Computed values

Ge$_5$Sb$_3$ (Pm$\bar{3}$m)
functional: PBEsol
remark: doubtful: the cell and its end members may not have kept one structure
mixing energy relative to Sb and Ge in the R$\bar{3}$m structure: 28.35 meV atom⁻¹

Ge$_7$Sb (R3m)
functional: HSE06
remark: doubtful: the cell and its end members may not have kept one structure
mixing energy relative to Sb and Ge in the R$\bar{3}$m structure: 55.20 meV atom⁻¹